DFT results

GaAl2As3 in P3m1, #156, (11-20) face, 8.0 Å slab | PBE0@PBE | CBM depth below vacuum: 3.55 eV
WRe2S3Se3, atomically thin sheet | DFT-PBEsol (remark: doubtful) | CBM depth below vacuum: 4.27 eV